Calculated properties

Compound; Space group; Functional; Result
Ca3AgSn3; C2/m, No. 12; r²SCAN; "3d-projected local density of states at the Fermi level per eV per calcium atom 0.19; 4d-projected local density of states at the Fermi level per eV per silver atom 0.054; 5s-projected local density of states at the Fermi level per eV per tin atom 0.011; 5p-projected local density of states at the Fermi level per eV per tin atom 0.31"
KNa6Au4; P-6m2, No. 187; r²SCAN; "average Bader charge of K 0.73 e; average Bader charge of Na 0.76 e; average Bader charge of Au -1.33 e"
antiperovskite Sr3SnO; -; r2SCAN+rVV10; "colour parameter L* 65; CIE a* 0.00; color parameter b* -4; colour coordinate C* (CIELAB) 4"
Ba2MgF6; P2_1/c, No. 14; r²SCAN; "electric field gradient Vzz at Ba -5.86 ×10²¹ V/m²; EFG asymmetry parameter η at the Ba site 0.43; Ba quadrupolar coupling magnitude 33.4 MHz; highest ν_NQR(Ba) 17.2 MHz; electric field gradient Vzz at Mg 0.76 ×10²¹ V/m²; EFG asymmetry parameter η at the Mg site 0.53"
Sr2ZrGeO6; Fm-3m, No. 225; r²SCAN; "shear modulus G 109 GPa; Young's modulus of elasticity 272 GPa; Poisson's ratio (μ) 0.25; crystallographic density Dx 5.81 g/cc; K 184 GPa; universal elastic anisotropy index 0.01"
C6H6CaCl2N2O; Pc, No. 7; r2SCAN+rVV10; "O quadrupolar coupling magnitude 8.57 MHz; highest ν_NQR(O) 2.44 MHz"
Y3RhIr2InSn2; Amm2; r²SCAN; "imaginary dielectric function ε2 (interband only) at 3 eV 14; imaginary dielectric function ε2 (interband only) at 5 eV 9.5"
Y5V2O12; C2/m, No. 12; r2SCAN+U; "average Bader charge of Y 2.25 e; average Bader charge of V 2.29 e; average Bader charge of O -1.32 e"
C5H15NO7P2; P-1; r2SCAN+rVV10; "shear modulus G 9.7 GPa; Young's modulus of elasticity 25.3 GPa; Poisson's ratio (μ) 0.30; crystallographic density Dx 1.72 g/cc; K 20.8 GPa; universal elastic anisotropy index 1.0"
WFe6Al5; Cmmm, No. 65; r²SCAN; "tungsten 5d occupation number per atom 5.0; W 5d-band center vs. EF (occupied states) -3.40 eV; iron 3d occupation number per atom 7.0; Fe 3d-band center vs. EF (occupied states) -2.04 eV; aluminum 3p occupation number per atom 2.4; Al 3p-band center vs. EF (occupied states) -4.04 eV"
SrCaMgAs2; Cmc2_1, No. 36; r2SCAN+rVV10; "single-crystal elastic constant C44 29.6 GPa; single-crystal elastic constant C55 39.6 GPa; single-crystal elastic constant C66 44.7 GPa"
Li3Mg2PaSe6; C2/m, No. 12; HSE06; calculated E_gap 2.73 eV
Ba3Rh4Ge16; I4/mmm, No. 139; r²SCAN; "shortest Rh–Ge distance 2.47 Å; first-neighbor distance r(Ge–Ge) 2.52 Å; shortest Ba–Ge distance 3.49 Å"
Sc2Ir3Al9; Cmcm, No. 63; r²SCAN; "real part of the dielectric function at 633 nm 11; imaginary part of the dielectric function at 633 nm 20"
NaSm(SeO3)(SeO4); P21/c; r²SCAN; "shortest Se–O distance 1.63 Å; shortest Na–O distance 2.34 Å; shortest Sm–O distance 2.40 Å"
HgGeS; Pmmn, No. 59; r2SCAN+rVV10; S 3p-band center vs. EF (occupied states) -4.32 eV